Computed values

With HSE, we obtain for a regular O atom (as a self-trapping site) near the interface of amorphous Al2O3 on amorphous InGaZn4O7 (distance to interface 2 = 2.5 Å, in a-InGaZn$_4$O$_7$, In coordination number 3) (remark: one site in one model) a net spin magnetic moment in charge state 0 of 0.00 μB.

Calculations on an O vacancy with 2 N in place of 2 O beside it near the interface of orthorhombic Hf0.5Zr0.5O2(100) on amorphous SiO2 (0.3 Å from interface 1, on the orthorhombic Hf$_{0.5}$Zr$_{0.5}$O$_2$ side) with HSE (remark: one site in one model) yield a net spin magnetic moment in charge state +2 of 0.00 μB.